Computed values

At the r2SCAN level, Ca$_3$Ag$_8$ in C2/m shows a V/N of 22 Å^3/atom. At the r2SCAN level, K$_2$NaSnF$_8$ in P2/m shows a V/N of 17 Å^3/atom. According to r2SCAN+rVV10, C$_{14}$H$_{14}$Br$_2$N$_6$O in P$\bar{1}$ has a V/N of 11 Å^3/atom. According to r2SCAN, Ti2TaW in Imma has a V/N of 17 Å^3/atom.